Computed values

## α-cristobalite SiO2(101) with a single-silanol density of 4.9 nm⁻², band of the antisymmetric Si-Cl stretch of Cl bonded to Si (mixed with the skeletal bend at Si bonded to three Cl and O; 2 modes per cell) at the reacting site after the step Hf-O-H* + SiCl4 → Hf-O-SiCl3* + HCl (earlier: HfCl4 binds at O-H and loses Cl as HCl, then H2O replaces the grafted group's Cl with OH, releasing HCl (three times)), 1.6 nm² surface cell
rev-vdW-DF2 results
remark: the product may have lower forms
mean length of the stretching bonds: 2.046 Å